Formula & Symmetry & Case & Theory & Remark & Surface energy [J/m²] \\
\hline
(11-20)-oriented hexagonal Zr$_3$N surface & P6$_3$22 & - & r²SCAN & - & 2.1 \\
La2Pd3Si & R-3m & (11-23) surface & r²SCAN & - & 0.9 \\
ScZr2In & I4/mmm & (112) surface & PBEsol & - & 1.5 \\
(131)-oriented orthorhombic Zn$_5$Pd$_6$Mn surface & Cmmm & - & r²SCAN & - & 1.6 \\
(201)-oriented L10 GaMn surface & - & - & r²SCAN & - & 1.4 \\
(011)-oriented orthorhombic InBaSb surface & Pnma & - & r2SCAN+rVV10 & - & 0.7 \\
(01-12)-oriented rhombohedral IrNi$_3$Y$_2$ surface & R-3m & no spin & PBEsol & - & 1.9 \\
(201)-oriented orthorhombic Y$_4$C$_5$ surface & Pbam & - & r2SCAN+rVV10 & - & 1.2 \\
(001)-oriented orthorhombic In$_6$Ba$_4$O$_{13}$ surface & Iba2 & - & r²SCAN & perhaps lowered by a distortion & 1.1 \\
(20-1)-oriented monoclinic In$_4$SbS$_8$ surface & Cm & - & r2SCAN+rVV10 & - & 0.3 \\
Bi12RuO20 & I23 & (503) surface & r²SCAN & perhaps lowered by a distortion & 0.6 \\
B2 NiSi & Pm-3m & (111) surface, no spin & r²SCAN & - & 0.6 \\
(101)-oriented tetragonal Ta$_5$Ge$_3$ surface & I4/mcm & - & r²SCAN & - & 2.3 \\
(11-3)-oriented double perovskite CaSr$_2$TeO$_6$ surface & - & - & r²SCAN & perhaps lowered by a distortion & 1.4 \\
(111)-oriented Heusler MnCo$_2$Si surface & - & - & r²SCAN & - & 2.8 \\
Nd4Cu2O7 & C2/m & (101) surface & r2SCAN+U & - & 0.9 \\